Crystal & Case & Theory & Remark & Result \\
\hline
unfunctionalized GaN(10$\bar{1}$0) & ordered monolayer of the thiol C11H22S (R-SH → RS* + H*, R = undec-10-enyl, H* on a surface anion), packing density 4.06 molecules/nm², 2 per supercell & rev-vdW-DF2 & this kind of calculation missed its lab check; such changes were mostly too negative & change in work function on coating (the step in the vacuum level, with no band bending) -0.64 eV \\
bare Pt(111) substrate & ordered monolayer of the carboxylic acid C7H5F9O2 (R-COOH → RCOO* + ½ H2, R = 1H,1H,2H,2H-perfluorohexyl), packing density 2.5 molecules/nm², 1 per supercell & optB88-vdW on rev-vdW-DF2 geometries & this kind of calculation missed its lab check; such changes were mostly too negative; noisy by about 0.05 eV & change in work function on coating -0.12 eV \\
bare Al(111) substrate & ordered monolayer of the sulfonic acid C18H38O3S (R-SO3H → RSO3* + ½ H2, R = octadecyl), packing density 4.84 molecules/nm², 1 per supercell & rev-vdW-DF2 & this kind of calculation missed its lab check; such changes were mostly too negative; a thicker slab binds a little more weakly & change in work function on coating -1.94 eV \\
bare θ-TaN(0001), Ta termination & ordered monolayer of the amine C10H6F17N (R-NH2 → RNH2*, R = 1H,1H,2H,2H-perfluorodecyl), packing density 3.84 molecules/nm², 2 per supercell & BEEF-vdW on rev-vdW-DF2 geometries & this kind of calculation missed its lab check; such changes were mostly too negative & change in work function on coating -0.96 eV \\